At the rigid-ion Morse (force field) level, SnTiSr$_{2}$O$_{6}$ (#87) (-2.4% biaxial strain in the (001) plane) shows a V/N of 12 Å^3/atom.
At the vdW-DF-cx level, Pb2ZrTiO6 (I4mm) shows a V/N of 13 Å^3/atom.
According to PET-OMAD-S+D3(BJ) (machine-learned potential), In$_{5}$P$_{3}$As$_{2}$ (#44) (remark: without LO-TO splitting) has a highest optical phonon frequency at Γ of 342 cm^-1.
At the DFT (PBE) level, In3B3P5As (P3m1) shows a V/N of 19 Å^3/atom.
At the PBE+D3(BJ) level, an ultrathin sheet of InBiS$_{3}$ (on the lattice of BiInSe3) (remark: doubtful) shows an ionization energy of 6.4 eV.
At the DFT (PBEsol) level, PbBaN$_{2}$C$_{2}$S$_{2}$Cl$_{2}$ (#6) shows a shortest S–X distance (X in the first shell) of 1.623 Å and a distance from S to its farthest first-shell neighbor of 1.623 Å.
At the DFT (r2SCAN) level, RuCaO$_{3}$ (#140) shows a net magnetization of 0.4 μB per atom.
According to rev-vdW-DF2, pyrite-type PdSe$_{2}$ has an electronic density of states near the Fermi level (within about 0.4 eV) of 0.567 states/eV per atom.